Simulation summary

orthorhombic Co2SnPb3 in Fmm2
functional: PET-OMat-S (machine-learned potential)
Hill-averaged shear modulus GH: 29.29 GPa
Hill Young's modulus EH: 76.10 GPa
maximum zone-centre vibrational frequency of the computational cell: 147.7 1/cm
isotropic Poisson ratio (VRH): 0.299
polycrystalline longitudinal sound velocity: 2.988 km/s
S-wave velocity of the polycrystalline material: 1.601 km/s

Ba2IrNiO6 in Fm-3m, +1% biaxial strain in the (001) plane
functional: PET-OMat-S (machine-learned potential)
minimum optical phonon frequency ω_min at the Γ point (imaginary modes negative): 91.15 1/cm

cubic TiRhCuSn in F-43m
functional: DFT-PBEsol
remark: doubtful: the cell is unstable against strain in DFT
c11: 165.1 GPa
c12: 175.9 GPa
c44: 70.70 GPa

orthorhombic TiV2Sb in Ama2
functional: DFT-r2SCAN
formation energy: -0.30 eV/atom

HfTiSe2Te2 in P-3m1
functional: HISS
theoretical bandgap: 0.00 eV

tetragonal InScCu2O2Te2 in P4mm, under 5 GPa pressure
functional: PET-OMat-S (machine-learned potential)
remark: without LO-TO splitting
top zone-centre optical mode: 515 1/cm

tetragonal MnGaAl in P42/mmc
functional: AM05
N(E) within ~0.2 eV of EF: 0.495 states/eV per atom
spin polarisation in the vicinity of the Fermi level: 1.65 %
largest local spin magnetic moment μ_spin: 1.399 μB

tetragonal FePd2Cu in P4/mmm
functional: MACE-MPA-0 (machine-learned potential)
formation energy: -0.10 eV/atom